Calculated properties

CuCr3O8 (C2/m) by r²SCAN+U => Cu 3d electron count per atom (filled states) 9.6, occupied Cu 3d band center relative to the valence band maximum -1.85 eV, Cr 3d electron count per atom (filled states) 3.9, occupied Cr 3d band center relative to the valence band maximum -4.85 eV, O 2p electron count per atom (filled states) 4.7, occupied O 2p band center relative to the valence band maximum -4.49 eV